crystal & symmetry & method & result \\
\hline
Ba$_3$Al$_3$N$_5$ (barium aluminum nitride) & C2/c & DFT (r2SCAN) & net spin moment 0.0 μ_B/atom \\
NaAlS2 & I-42d & HSE06+D3 & calculated band gap E$_g$ 4.9 eV \\